Calculations on B6Mg5O2 (R-3m) with r2SCAN yield a density of 2.93 g/cm³, an energy above competing phases of 32 meV/atom, a cohesive energy of 4.96 eV/atom and a states at Fermi level of 0.14 per eV per atom.
Calculations on ScZrTc4 (P63mc) (spin-orbit: if heavy) with anisotropic Eliashberg theory in r²SCAN yield a superconducting temperature by anisotropic Eliashberg theory in r2SCAN, with any correction for spin-orbit coupling of 14.3 K.
With HSE06 with spin-orbit coupling where it matters, at 300 K, we obtain for AlC4NSi4 (Pmc2_1) a density-of-states mass of the electrons in HSE06 of 0.77 mₑ.
With r²SCAN+U, we obtain for CrO7TaY2 (Imma) a theoretical band gap of 1.84 eV.
With r²SCAN+rVV10, we obtain for wurtzite BeSe (P63mc) a volume of 17.1 Å³/atom.
Calculations on BaCu2O2 (I4_1/amd) (temperature: 300, bands: hse06, carriers: holes, doping: 19) with AMSET without the carriers' screening of phonons (r²SCAN's bands fitted to HSE06's, with spin-orbit coupling) yield a mobility of holes at 300 K by AMSET of 3 cm²/(V s), a mobility of holes at 300 K by AMSET along the second-best axis of 1 cm²/(V s), a share of polar phonons in the pure crystal's scattering of holes at 300 K of 99 %, a rate at which polar phonons scatter holes in the pure crystal at 300 K of 320.7 per ps, a mobility with 10¹⁹ holes per cm³ at 300 K by AMSET of 3 cm²/(V s) and a conductivity with 10¹⁹ holes per cm³ at 300 K by AMSET of 4 S/cm.
Calculations on KInSb4 (Fdd2) with HSE06 yield a theoretical band gap of 0.56 eV.
With r²SCAN+rVV10, we obtain for AgLi15Mg9Pd11Sn12 (P3m1) a lowest plasma frequency of any direction of 5.25 eV, a highest plasma frequency of any direction of 5.86 eV, a plasma frequency along a of 5.86 eV, a plasma frequency along b of 5.86 eV, a plasma frequency along c of 5.25 eV and a root-mean-square Fermi velocity of 8.65 10⁵ m/s.
With r2SCAN, we obtain for HfIn7O12 (R-3) a volume of 13.4 Å³/atom.
With r2SCAN, we obtain for Ac3Au3Sb4 (I-43d) a shear modulus of 35 GPa and a Young's modulus of 91 GPa.
With the Bethe-Salpeter equation (on r²SCAN's bands), we obtain for Cs2PtC18H18Cl6 (P-3m1) a binding energy of the lowest singlet exciton by the Bethe-Salpeter equation of 0.614 eV, a separation of the lowest singlet from the first that isn't dark of 614 meV and a height of the lowest singlet exciton above the lowest triplet of 343.1 meV.
With evGW0, we obtain for AlBe2LiS4 (P2_1/c) a theoretical band gap of 5.78 eV.
Calculations on In2SbTe (P4/mmm) with r2SCAN yield a bulk modulus of 52 GPa.
With r2SCAN, we obtain for Ag5CaMg (I-4m2) a phonon-limited resistivity at 300 K of 7.4 μΩ cm.
Calculations on the (231) surface of Sn4S5 (I4/m) with r²SCAN+rVV10 yield a surface energy of 0.27 J/m2.
With PBEsol with the coupling to phonons, we obtain for N7Ti8 (Fm-3m) a Sommerfeld coefficient γ of 51.61 mJ/(mol K²).